Computed values

Within Kwant, on bands from HSE06 with spin-orbit coupling, ZnAlSbSe (Pmn21) (donors: 5, acceptors: 5, bias: 0.3) is found to have a tunnelling current at a reverse bias of 0.3 V of 3.9 log₁₀ of A/cm², a zero-bias specific tunnel resistance of -3.5 log₁₀ of Ω cm² and a peak tunnelling current density under forward bias of 1.8 log₁₀ of A/cm².